DFT results

* adsorbed SiCH3 + adsorbed H → adsorbed CH4 + adsorbed Si over Ru(0001): optB88-vdW//rev-vdW-DF2 (remark: the same calculation in rev-vdW-DF2 missed its lab check; only an estimate, as no saddle converged) activation energy Ea (reference: reactants adsorbed separately) 2.23 eV
* the reaction MoHCp(CO)3* + O* → MoHCp(CO)2* + CO2* on Mo(110): optB88-vdW//rev-vdW-DF2 (remark: the same calculation in rev-vdW-DF2 missed its lab check; only an estimate, as no saddle converged) activation energy Ea (reference: reactants adsorbed separately) 1.72 eV